Formula, Case, Method, Remark, Quadrupole coupling eQVzz/h of ²⁷Al [MHz]
alpha-aluminum oxide, "La(Al)–La(Al) complex, charge +1, spin 1/2, about C1 symmetry, nucleus: Al with 6 O at 1.81 to 1.97 Å, 1.97 Å from the atom with the most spin", DD-PBE0 on HSE06 geometries, "the sign means little, as η is near 1", -6.05
2H-aluminum nitride, "Ta(Al) defect, charge +1, spin 1/2, about Cs symmetry, nucleus: Al with 4 N at 1.86 to 1.90 Å, 3.2 Å from the atom with the most spin, mean of 2 alike", PBEsol on HSE06 geometries, "the sign means little, as η is near 1", -3.57